Computed values

When Bi2Ni3Te2 (C2/m, #12) is calculated with GGA-PBEsol, the formation energy per atom is -0.16 eV atom⁻¹.
We ran HSE06 on ReSrF6 (Fm-3m, #225) and found that its calculated energy gap is 4.08 eV.
When HgSn2Pb3Te6 (Pm, #6) is calculated with LDA (remark: doubtful: the cells may differ in a second way, such as a distortion that only some of them made, so their differences needn't come from the stated change), the DOS near EF (about ±0.4 eV) is 0.215 states/eV per atom.
We ran HLE17 on As at the Se position (site 3 of 3) in Ge2SSe3 (Cm, #8) (x_As = 5.56%) and found that its net spin magnetic moment per cell is 1.002 μB and its maximum site-projected spin moment is 0.479 μB.
We ran LDA on AlCu2IrSc4 (R-3m, #166) and found that its DOS near EF (about ±0.2 eV) is 0.614 states/eV per atom.
We ran r²SCAN on GdCuIn (P-62m) (remark: doubtful: it relaxed to a cell whose proportions differ from the given one's by over 8%) and found that its total magnetic moment per atom is 2.57 μ_B/atom.
We ran LDA on GaInTe(11-20) surface (P3m1, #156) (film thickness 4.2 Å) and found that its valence band maximum below the vacuum level is 4.41 eV.
We ran HISS+SOC on GaSrP(110) surface (Pnma, #62) (film thickness 7.7 Å) and found that its valence band maximum below the vacuum level is 3.26 eV.
We ran HSE06 on a neutral F-site vacancy in OsCdF6 (R-3, #148) (simulation box of 32 atoms) (remark: doubtful: differences from other cells or methods may come from unequal k-meshes, smearings or other settings) and found that its maximum site-projected spin moment is 1.824 μB.
When Cu at the Hg position in ZnHgSe2 (I-42d, #122) (substituted fraction x = 1/10) is calculated with r²SCAN, the substitution energy is 0.60 eV.
When a neutral Mg-site vacancy in Mg2CaS3 (Immm, #71) (simulation box of 30 atoms) is calculated with SCAN+rVV10 (remark: doubtful: the moment doesn't fit the electron count, so bands are partly filled on this k-mesh), the net spin magnetic moment per cell is 1.484 μB and the maximum site-projected spin moment is 0.181 μB.
When BiHgBaNa(110) surface (F-43m, #216) (film thickness 14.1 Å) is calculated with HSE06, the surface energy per unit area is 0.36 J m-2.